Calculations on In0.75Ga0.25As/In0.25Al0.3125Ga0.4375Sb on InAs(110) with HSE06 + SOC yield a conduction-band edge of the second layer above that of the first layer of 1.179 eV, a valence-band edge of the first layer above that of the second layer of -0.573 eV, a theoretical energy gap of the first layer of 0.174 eV and a theoretical energy gap of the second layer of 0.780 eV.
With r²SCAN with HSE06 band edges, we obtain for a largely disordered Zr3Cu/amorphous ZrO2 stack, with 2 interfacial O atoms per nm² (remark: a learned potential made the glass; doubtful) an EF − Ev at the interface of 4.257 eV.